DFT results

surface reaction RuO3_ads → RuO2_ads + O_ads on Ru(0001) with 5.9 × 10¹⁴ cm⁻² of preadsorbed N, slab area 1.02 × 10⁻¹⁴ cm² per cell
functional: harmonic transition-state theory on rev-vdW-DF2
remark: this method missed its lab check on clean surfaces' barriers; any barrier to entering the layer is left out
log10 of the reaction probability per collision from the gas (300 °C, if the layer doesn't block it): 0.0

H loss from adsorbed N2H4 to give NH2NH* and H* on Mo(110) after preadsorption of 1.7 C5H5 per nm², slab area 1.75 × 10⁻¹⁴ cm² per cell
functional: harmonic transition-state theory on RPBE//rev-vdW-DF2
remark: any barrier to entering the layer is left out
log10 of the reaction probability per collision from the gas (300 °C, if the layer doesn't block it): -4.1

the reaction RhCl(PF3)2* → Rh(PF3)2* + Cl* on Rh(111) precovered with 10.2 Si per nm², 1.57 nm² cell
functional: harmonic transition-state theory on optB88-vdW//rev-vdW-DF2
remark: the same calculation in rev-vdW-DF2 missed its lab check on clean surfaces' barriers; no saddle, as the path falls straight to the products; may be too fast, as any rise to the separated fragments isn't counted
log10 of the reaction probability per collision from the gas (300 °C): 0.0